First-principles data

With r2SCAN+rVV10, we obtain for an unsupported (100) nanosheet comprising 6 cationic layers of orthorhombic Pca21-HfO2 (polar axis c, with 2 NH3 taken up on each face per 25 Å² cell) (remark: not checked against measurements; it may have no barrier to the lower form; sensitive to the arrangement of H; only metastable; the k-mesh can miss a band edge) a mean electron affinity χ of the two faces, referenced to the bulk conduction band minimum of -0.72 eV. With HSE06 on r2SCAN+rVV10 geometries, we obtain for a free-standing (001) film of 6 cation layers cut from monoclinic (P21/c) Hf0.5Zr0.5O2 (Hf and Zr in alternate planes, with 3 H2O taken up on each face per 27 Å² cell) (remark: not checked against measurements; some molecules are loosely bound and turn easily; sensitive to the arrangement of H; the k-mesh can miss a band edge) a depth of the bulk conduction band minimum below the higher of the two surface vacuum levels of 2.44 eV and an electron affinity E_vac − EC (bulk EC, lower of the two faces' vacuum levels) of 1.26 eV.